Computed values

Ti2Zr2BiSb in Cmcm, #63 was studied in r2SCAN (remark: doubtful: the cell and its end members may not have kept one structure), where its energy relative to the composition-weighted average of TiZrBi and TiZrSb in their I4/mmm forms equals 4.968 meV/atom.